crystal & symmetry & case & functional & remark & result & measured \\
\hline
CsGaSe2 & C2 & neutral Cs vacancy, 32-atom cell & DFT-LDA & doubtful & net spin moment of the cell 0.025 μB; largest spin moment on one atom 0.005 μB & - \\
LaYS2(11-20) & R-3m & 5.9 Å film & HSE & - & work function 2.2 eV & - \\
Pb4S2SeTe & P-1 & I at the Te position, 1 in 4 & HSE & doubtful: it includes the strain energy of another functional's geometry & substitution energy 0.3 eV & - \\
ZrOsFeSn & P-43m & - & AM05 & - & calculated band gap 0.0 eV & - \\
InGa5P6 & P-4m2 & neutral Cu interstitial, 24-atom cell & r²SCAN & - & largest shift of a host atom 0.095 Å & - \\
WMo2Se4Te2 & Cm & two-dimensional crystal, 2 layers & r²SCAN+D3(BJ) & doubtful & hole mass (harmonic mean over directions) 0.604 m_e & - \\
Nb6MoRu & I4/mmm & - & vdW-DF3-opt1 & - & density of states within about 0.2 eV of the Fermi level 0.659 states/eV per atom & - \\
CaLa3Fe4O12 & Pm & neutral O vacancy (site 1 of 8), 40-atom cell & PBEsol+DMFT & - & largest lasting moment of a d shell in the paramagnet 4.614 μB; largest instantaneous moment of a d shell 4.648 μB & - \\
ZrRhAl2 & P4/mmm & - & HISS+SOC & - & density of states within about 0.4 eV of the Fermi level 0.424 states/eV per atom & - \\
hexagonal Mn3Ge & P6_3/mmc & - & r²SCAN & - & lattice constant a 5.445 Å; lattice constant c 4.381 Å & a = 5.36, c = 4.32 Å (hexagonal DO19) \\
NbWMo14 & P4/mmm & neutral H interstitial, 32-atom cell, from the pure elements & HSE & doubtful: it includes the strain energy of another functional's geometry & formation energy 0.4 eV & - \\
ZnS & P3m1 & Ir at the Zn position (site 5 of 8), 1 in 24 & r²SCAN+rVV10 & - & net spin moment of the cell 3 μB & - \\
TiPo(10-10) & P6_3/mmc & 9.7 Å film & HSE & - & calculated band gap 0.0 eV & - \\
Mg4PtSi2 & R-3m & - & GGA-PBEsol & - & bulk modulus 66 GPa & - \\
Pt4S4Se3Te & Pm & neutral S vacancy (site 3 of 4), 24-atom cell & vdW-DF2 & - & density of states within about 0.4 eV of the Fermi level 0.293 states/eV per atom & - \\
Na3BrI2(1 0 0) & Immm & 11.0 Å film & HSEsol & - & electron affinity 2.2 eV & - \\